Simulation summary

At the DFT-r2SCAN level, SrNiSn2 in Cmcm shows an average 700–1350 nm optical absorption per particle volume for a small spherical nanoparticle in water of 9.1 μm² per μm³ and an average 400–700 nm optical absorption per particle volume for a small spherical nanoparticle in water of 18.4 μm² per μm³.

At the DFT-r2SCAN level, Y2PdIn in Fm-3m shows an average 700–1350 nm optical absorption per particle volume for a small spherical nanoparticle in water of 11.5 μm² per μm³ and an average 400–700 nm optical absorption per particle volume for a small spherical nanoparticle in water of 18.5 μm² per μm³.

At the DFT-r2SCAN level, Y2NiGa3 in P3m1 shows an average 700–1350 nm optical absorption per particle volume for a small spherical nanoparticle in water of 5.5 μm² per μm³ and an average 400–700 nm optical absorption per particle volume for a small spherical nanoparticle in water of 16.4 μm² per μm³.

At the DFT-r2SCAN level, ScTc3C in Pm-3m shows an average 700–1350 nm optical absorption per particle volume for a small spherical nanoparticle in water of 6.9 μm² per μm³ and an average 400–700 nm optical absorption per particle volume for a small spherical nanoparticle in water of 7.7 μm² per μm³.

At the DFT-r2SCAN level, CaNiIn4 in Cmcm shows an average 700–1350 nm optical absorption per particle volume for a small spherical nanoparticle in water of 3.9 μm² per μm³ and an average 400–700 nm optical absorption per particle volume for a small spherical nanoparticle in water of 14.2 μm² per μm³.

At the DFT-r2SCAN level, Sc2Ni3Si in P63/mmc shows an average 700–1350 nm optical absorption per particle volume for a small spherical nanoparticle in water of 4.5 μm² per μm³ and an average 400–700 nm optical absorption per particle volume for a small spherical nanoparticle in water of 15.8 μm² per μm³.

According to DFT-r2SCAN, Y2InAl3 in P6_3/mmc has an average 700–1350 nm optical absorption per particle volume for a small spherical nanoparticle in water of 5.4 μm² per μm³ and an average 400–700 nm optical absorption per particle volume for a small spherical nanoparticle in water of 11.1 μm² per μm³.

According to DFT-r2SCAN, Mg3NiPd2Sn3 in I-4m2 has an average 700–1350 nm optical absorption per particle volume for a small spherical nanoparticle in water of 2.6 μm² per μm³ and an average 400–700 nm optical absorption per particle volume for a small spherical nanoparticle in water of 35.2 μm² per μm³.

At the DFT-r2SCAN level, NaBaNiGe in Cmcm shows an average 700–1350 nm optical absorption per particle volume for a small spherical nanoparticle in water of 10.3 μm² per μm³ and an average 400–700 nm optical absorption per particle volume for a small spherical nanoparticle in water of 43.3 μm² per μm³.

At the r²SCAN+rVV10 level, Cu5SnSb3 in Imm2 shows an average 700–1350 nm optical absorption per particle volume for a small spherical nanoparticle in water of 2.2 μm² per μm³ and an average 400–700 nm optical absorption per particle volume for a small spherical nanoparticle in water of 16.3 μm² per μm³.

At the r²SCAN+rVV10 level, AgSn2SbTe4 in Cmmm shows an average 700–1350 nm optical absorption per particle volume for a small spherical nanoparticle in water of 2.0 μm² per μm³ and an average 400–700 nm optical absorption per particle volume for a small spherical nanoparticle in water of 7.0 μm² per μm³.

According to DFT-r2SCAN, Pd2CuAl3 in P-3m1 has an average 700–1350 nm optical absorption per particle volume for a small spherical nanoparticle in water of 5.5 μm² per μm³ and an average 400–700 nm optical absorption per particle volume for a small spherical nanoparticle in water of 21.0 μm² per μm³.

At the DFT-r2SCAN level, RbSrRh4As4 in Cmmm shows an average 700–1350 nm optical absorption per particle volume for a small spherical nanoparticle in water of 9.4 μm² per μm³ and an average 400–700 nm optical absorption per particle volume for a small spherical nanoparticle in water of 16.4 μm² per μm³.

According to DFT-r2SCAN, MgNiIn2 in Cmcm has an average 700–1350 nm optical absorption per particle volume for a small spherical nanoparticle in water of 5.5 μm² per μm³ and an average 400–700 nm optical absorption per particle volume for a small spherical nanoparticle in water of 11.6 μm² per μm³.

At the DFT-PBE level, WRePt2 in P4/mmm (wavelength: 633, thickness: 10) shows an average 700–1350 nm optical absorption per particle volume for a small spherical nanoparticle in water of 3.8 μm² per μm³ and a ⟨ε_2^inter⟩ (λ = 800–2500 nm) of 60.2.

At the r²SCAN+rVV10 level, MgCuGa in Pnma shows an average 700–1350 nm optical absorption per particle volume for a small spherical nanoparticle in water of 3.1 μm² per μm³ and an average 400–700 nm optical absorption per particle volume for a small spherical nanoparticle in water of 11.9 μm² per μm³.

According to DFT-r2SCAN, YAl in Cmcm has an average 700–1350 nm optical absorption per particle volume for a small spherical nanoparticle in water of 7.2 μm² per μm³ and an average 400–700 nm optical absorption per particle volume for a small spherical nanoparticle in water of 22.6 μm² per μm³.

At the DFT-r2SCAN level, ScIrSn4 in P4/nbm shows an average 700–1350 nm optical absorption per particle volume for a small spherical nanoparticle in water of 5.0 μm² per μm³ and an average 400–700 nm optical absorption per particle volume for a small spherical nanoparticle in water of 10.8 μm² per μm³.

According to DFT-r2SCAN, BaRu2Sb2 in I4/mmm has an average 700–1350 nm optical absorption per particle volume for a small spherical nanoparticle in water of 6.7 μm² per μm³ and an average 400–700 nm optical absorption per particle volume for a small spherical nanoparticle in water of 19.0 μm² per μm³.

According to DFT-r2SCAN, Pd4Se in P-42_1c has an average 700–1350 nm optical absorption per particle volume for a small spherical nanoparticle in water of 5.5 μm² per μm³ and an average 400–700 nm optical absorption per particle volume for a small spherical nanoparticle in water of 17.1 μm² per μm³.

At the DFT-r2SCAN level, Pd5HgSe in P4/mmm shows an average 700–1350 nm optical absorption per particle volume for a small spherical nanoparticle in water of 3.7 μm² per μm³ and an average 400–700 nm optical absorption per particle volume for a small spherical nanoparticle in water of 17.6 μm² per μm³.

At the DFT-r2SCAN level, hexagonal ScRuSi shows an average 700–1350 nm optical absorption per particle volume for a small spherical nanoparticle in water of 2.5 μm² per μm³ and an average 400–700 nm optical absorption per particle volume for a small spherical nanoparticle in water of 11.1 μm² per μm³.

At the DFT-PBE level, Zr3Ru2Pd in Cmmm (wavelength: 633, thickness: 10) shows an average 700–1350 nm optical absorption per particle volume for a small spherical nanoparticle in water of 5.3 μm² per μm³ and a ⟨ε_2^inter⟩ (λ = 800–2500 nm) of 42.0.

At the DFT-r2SCAN level, LuPd2Si2 in I4/mmm shows an average 700–1350 nm optical absorption per particle volume for a small spherical nanoparticle in water of 5.5 μm² per μm³ and an average 400–700 nm optical absorption per particle volume for a small spherical nanoparticle in water of 26.1 μm² per μm³.